DFT results

Q: What does AMSET without the carriers' screening of phonons (r²SCAN's bands fitted to HSE06's, with spin-orbit coupling) give for LaAgOS (lanthanum silver oxysulfide) (#129)?
A: The p-type carrier mobility at 900 K computed with AMSET is 2 cm² V⁻¹ s⁻¹, the AMSET power factor S²σ at optimal hole doping at 900 K is 4.3 μW/(cm K²), the S (AMSET, p = 10¹⁹ cm⁻³, T = 900 K) is 500 uV/K, the peak p-type ZT at 900 K with an assumed lattice thermal conductivity is 0.32, the AMSET hole mobility along the second-best axis at 900 K is 2 cm² V⁻¹ s⁻¹ and the Fröhlich scattering rate for holes in the pristine material at 900 K is 710.2 per ps.